We ran r2SCAN meta-GGA on an O atom (bonded to 2 In and 2 Zn; 2.53 Å from the defect) at an O vacancy (charge +2; the missing O was bonded to 1 In, 1 Ga and 2 Zn; nearest metals Ga at 2.2 Å, Zn at 2.2 Å, Zn at 2.3 Å, In at 2.5 Å and Zn at 2.9 Å) in amorphous In-Ga-Zn oxide (In:Ga:Zn = 1:3:6) (remark: not checked against measurements; a learned potential made the glass; without the cell's charged background, about 0.2 eV higher per unit of positive charge; with the core hole its sign may differ) and found that its initial-state O 1s binding-energy shift (relative to its element's mean in the defect-free film) is 0.36 eV and its initial-state O 1s binding-energy shift (relative to the same atom without the defect) is 0.72 eV.
We ran r2SCAN meta-GGA on an O atom (bonded to 3 Ga; 3.06 Å from the defect) at interstitial H (charge +1; as a hydroxyl; nearest metals Ga at 2.3 Å, Ga at 2.5 Å, In at 2.8 Å, Ga at 2.8 Å and In at 3.3 Å) in amorphous In-Ga-O with In:Ga = 1:5 (remark: not checked against measurements; a learned potential made the glass; includes a lasting rearrangement of the glass; without the cell's charged background, about 0.2 eV higher per unit of positive charge; with the core hole its sign may differ) and found that its initial-state O 1s binding-energy shift (relative to its element's mean in the defect-free film) is 0.01 eV and its initial-state O 1s binding-energy shift (relative to the same atom without the defect) is -0.01 eV.